DFT results

DFT (r2SCAN) predicts that hexagonal ordered Sr₀.₅Ca₀.₅Pt₄B (#191) has a field gradient Vzz (B) of -0.32 ×10²¹ V/m², a quadrupole coupling size (B) of 0.318 MHz and a highest NQR line (B) of 0.159 MHz.

DFT (r2SCAN) predicts that tetragonal AuMn₄Pd₁₅ (#123) has a field gradient Vzz (Au) of 1.70 ×10²¹ V/m², a field gradient's asymmetry (Au) of 0.00, a quadrupole coupling size (Au) of 22.5 MHz and a highest NQR line (Au) of 11.2 MHz.

r2SCAN+rVV10 predicts that monoclinic IIrTe (#11) has a field gradient Vzz (Ir) of 6.11 ×10²¹ V/m², a field gradient's asymmetry (Ir) of 0.80, a quadrupole coupling size (Ir) of 121 MHz and a highest NQR line (Ir) of 66.4 MHz.

r2SCAN+rVV10 gives monoclinic HgO₈PuS₂ (#12) a field gradient Vzz (Hg) of 5.10 ×10²¹ V/m², a field gradient's asymmetry (Hg) of 0.43, a quadrupole coupling size (Hg) of 47.7 MHz and a highest NQR line (Hg) of 24.6 MHz.

DFT (r2SCAN) predicts that monoclinic AuGe₁₃PSi₁₇ (#6) has a field gradient Vzz (Au) of -25.9 ×10²¹ V/m², a field gradient's asymmetry (Au) of 0.21, a quadrupole coupling size (Au) of 342 MHz and a highest NQR line (Au) of 172 MHz.

DFT (r2SCAN) gives Y3PdAu2In3 (P-62m) a field gradient Vzz (Au) of 24.2 ×10²¹ V/m², a field gradient's asymmetry (Au) of 0.00, a quadrupole coupling size (Au) of 319 MHz and a highest NQR line (Au) of 160 MHz.

DFT (r2SCAN) predicts that tetragonal AuY₃Zn₂ (#123) has a field gradient Vzz (Au) of -8.74 ×10²¹ V/m², a field gradient's asymmetry (Au) of 0.00, a quadrupole coupling size (Au) of 116 MHz and a highest NQR line (Au) of 57.8 MHz.

DFT (r2SCAN) predicts that tetragonal OsSi₃Sm (#107) has a field gradient Vzz (Os) of -6.76 ×10²¹ V/m², a field gradient's asymmetry (Os) of 0.00, a quadrupole coupling size (Os) of 141 MHz and a highest NQR line (Os) of 70.3 MHz.

DFT (r2SCAN) gives tetragonal La₂NSc₂Si₂ (#139) a field gradient Vzz (La) of -0.87 ×10²¹ V/m², a quadrupole coupling size (La) of 4.35 MHz, a highest NQR line (La) of 0.931 MHz and a field gradient Vzz (Sc) of -7.90 ×10²¹ V/m².

DFT (r2SCAN) gives tetragonal Ni₂PtZr (#123) a field gradient Vzz (Pt) of -12.5 ×10²¹ V/m² and a field gradient's asymmetry (Pt) of 0.00.

DFT (r2SCAN) gives monoclinic Ag₃Au₂Bi₂ (#12) a field gradient Vzz (Au) of 6.13 ×10²¹ V/m², a field gradient's asymmetry (Au) of 0.83, a quadrupole coupling size (Au) of 81.1 MHz and a highest NQR line (Au) of 45.0 MHz.

DFT (r2SCAN) gives tetragonal FeIrRh₂ (#139) a field gradient Vzz (Fe) of -0.18 ×10²¹ V/m², a field gradient Vzz (Ir) of -3.47 ×10²¹ V/m² and a field gradient's asymmetry (Ir) of 0.32.

DFT (r2SCAN) gives rhombohedral CaMg₂O₈Rh₃ (#160) a field gradient Vzz (Rh) of -2.43 ×10²¹ V/m² and a field gradient's asymmetry (Rh) of 0.88.

DFT (r2SCAN) predicts that orthorhombic IrZr (#63) has a field gradient Vzz (Ir) of 10.0 ×10²¹ V/m² and a field gradient's asymmetry (Ir) of 0.62.

DFT (r2SCAN) predicts that hexagonal Al₃Au₃Mn₂ (#193) has a field gradient Vzz (Au) of 21.6 ×10²¹ V/m² and a field gradient's asymmetry (Au) of 0.55.

DFT (r2SCAN) predicts that tetragonal NiPt₄Rh₄ (#139) has a field gradient Vzz (Pt) of 1.59 ×10²¹ V/m² and a field gradient's asymmetry (Pt) of 0.32.